{"formula": "CoCp2 adsorbed on Si(110), with one H on each top Si atom", "case": "associative (non-dissociative) adsorption at 0.80 nm⁻²", "xc": "HSE06-D3//r2SCAN+rVV10", "remark": "not checked against measurements", "ΔE_ads (negative means binding) [eV]": -0.44}
{"formula": "non-crystalline In-Ga oxide of metal composition In:Ga = 1:5", "case": "Ga atom (bonded to 6 O; to 5 O without the defect; 2.62 Å from the defect) at interstitial H (charge +1; as a hydroxyl; nearest metals Ga at 2.3 Å, Ga at 2.5 Å, Ga at 2.6 Å, Ga at 3.0 Å and Ga at 3.2 Å)", "xc": "LAK on r2SCAN geometries", "remark": "such values missed their lab check; a learned potential made the glass", "gallium-71 quadrupolar coupling C_Q [MHz]": 15.3}
{"formula": "amorphous HfO2 with 6.7 OH per nm²", "case": "surface Hf atom (bonded to 6 O, and to O of the adsorbate; 3.1 Å below the adsorbate-free surface's top heavy atom) beside the adsorbed product of the step O-H* + AlMe2(OiPr) → O-AlMe(OiPr)* + CH4, coverage 0.84 per nm²", "xc": "r2SCAN ΔSCF on r2SCAN+rVV10 geometries", "remark": "its lab check passed, but had no case like this; one small patch, and a learned potential made the glass; its calibration, in a metal, may not carry over; the product may have lower forms; less sure for a transition metal in a compound", "E_B(Hf 4f7/2) (adsorbate-free surface E_vac = 0, calibrated to one experimental line) [eV]": 21.09}
{"formula": "vacancy on the Si sublattice near the nitrided SiO2/4H-SiC interface on the polar faces", "case": "3.8 Å into the 4H-SiC from interface 2, the C face, (000-1), of 4H-SiC against nitrided SiO2, at a site bonded to 4 C", "xc": "TASK", "remark": "one site in one model; shallow levels aren't counted; the defect moves or rebonds away from this site; its rebonding leaves an atom further out short of a bond", "stable charge state at the VBM of 4H-SiC [e]": 2, "q at E_F = E_CBM (4H-SiC) [e]": -3}
{"formula": "third transition state of NH3 attack on the silicon nitride model cluster Si(NH2)3-NH2 in aqueous solution (Si–N cleavage pathway)", "case": "3 further explicit waters, etchant at 1 mol/L, associative path; at this point: H transfer", "xc": "B3LYP-D4/C-PCM", "internuclear distance of the scissile Si–N bond to the leaving group [Å]": 2.064, "unsigned wavenumber of the imaginary mode [1/cm]": 965}
{"formula": "HfSSe/HfS2 heterobilayer, HfSSe top layer (Se-Hf-S from below) offset by 5/12 of the cell's long diagonal from AbC CbA stacking", "case": "lateral sites named A, B, C from below, anions in upper case, cations in lower case, layers strained to a common in-plane lattice, AbC AcB at 1/3", "xc": "r2SCAN+rVV10", "remark": "not checked against measurements", "energy measured from that of the AbC AcB stacking sequence [meV per unit cell]": 7.21, "d_int (distance between the layers' facing atomic planes) [Å]": 3.196, "electrostatic potential offset between vacuum plateaus (top minus bottom) [mV]": 64.6}
{"formula": "bare Mo(110)", "case": "C atom (in C4H11NSi; bonded to 2 H and C, and to 3 Mo of the surface) of reacted SiH3(NEt2) (split into C4H11NSi (on Mo) and 2 × H (on Mo)), coverage 0.89 per nm²", "xc": "RPBE ΔSCF on r2SCAN+rVV10 geometries", "remark": "not checked against measurements; other products may be lower", "core-level C 1s binding-energy shift (relative to C bonded to 3 H and C in gaseous SiH3(NEt2), after adding the adsorbate-free surface's work function) [eV]": -1.46}
{"formula": "Al(CH3CH(CH3)O)(CH3)2 + N2H4 → Al(CH3CH(CH3)O)(NH2NH)(CH3) + CH4 (gas phase)", "xc": "PBE0-D3(BJ)//ωB97X-D3(BJ)", "remark": "the same calculation in ωB97M-V missed its lab check on activation energies", "activation enthalpy at 298 K relative to the separated reactants on the singlet surface [kJ mol⁻¹]": 9.1}
{"formula": "wurtzite GaN", "case": "Ca-Mn pair (CaGa–MnGa), total spin moment of 2 μB in the +1 charge state and 3 μB in the 0 charge state", "xc": "HISS + one-dimensional multiphonon theory with HSE06 coupling", "remark": "such values missed their lab check badly, and real capture can be far faster", "σ_p (direct multiphonon, 300 K, q = 0) [cm²]": 1.8e-14}
{"formula": "Mn in place of Sc at the Al3Sc(111) / TaN(0001) (WC-type, Ta-terminated) coincidence interface", "case": "interfacial solute density of one atom per 0.87 nm², 1:4 surface cells in coincidence at 0°, TaN side strained by -1.6% and -1.6%", "xc": "PBEsol", "remark": "the same calculation in r2SCAN missed its lab check; an idealized interface, with no sites tried inside the TaN; the conductor would break within itself first", "Rice-Wang embrittlement energy per solute atom, signed negative for embrittlers and positive for cohesion enhancers, solute ending up on the TaN fracture surface [eV]": 2.05}
{"formula": "the reactant complex of the gas-phase protolysis W(CH3O)Cl4 + CH3OH → W(CH3O)2Cl3 + HCl", "case": "doublet", "xc": "ωB97M-V//ωB97X-D3(BJ)", "remark": "not checked against measurements; strong spin-orbit coupling is left out", "H(298 K) − ΣH(free reactants, 298 K) [kJ mol⁻¹]": -93.6}
{"formula": "AbbA BaaB-stacked GaSe-type Ga2SeTe bilayer, upper layer Se-Ga-Ga-Te and lower layer Te-Ga-Ga-Se from the bottom", "case": "atomic planes listed from the bottom, A/B/C for anions and a/b/c for cations", "xc": "rev-vdW-DF2 with spin-orbit coupling", "remark": "not checked against measurements", "valence-band maximum (VBM) at Γ vs. vacuum above the slab [eV]": -4.982, "wavefunction weight on layer 1 from the bottom at the valence band edge E_v [%]": 50, "wavefunction weight on layer 2 from the bottom at the valence band edge E_v [%]": 50, "CBM energy at the Γ point referenced to the top-surface vacuum level [eV]": -4.177, "projected weight of the lowest-energy conduction band state on layer 1 from the bottom [%]": 50, "projected weight of the lowest-energy conduction band state on layer 2 from the bottom [%]": 50}
{"formula": "interstitial O near the interfaces of the Hf0.5Zr0.5O2/SiO2 stack on Si(001)", "case": "depth 0.9 Å in a-SiO2 from interface 1, top Si(001) face/SiO2, binds to 2 Si in charge state +1 and to 2 Si in charge state -2", "xc": "HSE06", "remark": "one site in one model; a metastable level; its rebonding leaves an atom further out short of a bond; the defect moves or rebonds away from this site; not converged with the cell's size; this method missed its lab check", "Fermi energy relative to the Si VBM at which charge states 0 and -1 are equally stable [eV]": 0.74, "E_c − E(0/-1), Si [eV]": 0.38, "trap energy E_T − E_V for the 0/-1 transition, with respect to the a-SiO2 valence band [eV]": 4.64, "separation between the amorphous SiO2 conduction-band edge and the 0/-1 trap level, E_C − E_t [eV]": 2.83, "trap energy E_T − E_V for the 0/-1 transition, with respect to the a-Hf0.5Zr0.5O2 valence band [eV]": 3.85, "separation between the amorphous Hf0.5Zr0.5O2 conduction-band edge and the 0/-1 trap level, E_C − E_t [eV]": 1.46}
{"formula": "α-cristobalite SiO2(101) with 4.9 single silanols per nm²", "case": "C atom (in a molecule with no bond to the surface; bonded to O and 2 C; one of 4 alike) of intact adsorbed Pd(acac)2, coverage 0.61 per nm²", "xc": "HSE06 ΔSCF on r2SCAN+rVV10 geometries", "remark": "not checked against measurements", "core-level C 1s binding-energy shift (relative to C bonded to O and 2 C in gaseous Pd(acac)2) [eV]": 0.61}
{"formula": "Ge(100)-(2×1) fully covered by OH–Ge–Ge–H dimers, all oriented the same way within the row", "case": "etch step (*Ge)2(*GeH)Ge(OH) + HCl(g) → (*Ge)2GeCl(OH) + *GeH2 (HCl breaking the Ge-Ge dimer bond), Ge centre, initial d(Ge–O) = 1.80 Å, d(Ge–Ge) = 2.44, 2.45, 2.51 Å, breaking the bond initially 2.51 Å long, 1.28 nm² cell", "xc": "transition-state theory on r2SCAN+rVV10", "remark": "this method missed its lab check on barriers; a higher saddle may lie on the way; a lower path may exist", "log10 of the elementary-step rate per free surface site in s⁻¹ from the gas at p = 1 Torr and T = 250 °C": -5.2, "log10 of the elementary-step rate per free surface site in s⁻¹ from the gas at p = 1 Torr and T = 600 °C": -1.9}
{"formula": "β-Ga2O3(010) hydroxylated to 5.8 terminal OH and 5.8 bridging OH per nm²", "case": "etch step *Ga + *OH + HF(g) + NH3(g) → *Ga-F + H2O(g) + NH3(g) (HF turning OH into H2O, with NH3 as the proton's relay), simulation cell of 1.37 nm²", "xc": "HSE06-D3(BJ)//r2SCAN+rVV10", "theoretical E_g of the thin slab before reaction, surface states included [eV]": 4.62, "highest occupied level of the slab relative to the vacuum level before reaction [eV]": -7.80, "lowest unoccupied level of the slab relative to the vacuum level before reaction [eV]": -3.18, "theoretical E_g (thin slab with surface states, after the step, any gaseous product desorbed) [eV]": 4.56, "E_HOMO − E_vac of the slab (after the step, any gaseous product desorbed) [eV]": -8.12, "vacuum-referenced energy of the slab's lowest unoccupied state after reaction and desorption of any volatile product [eV]": -3.56}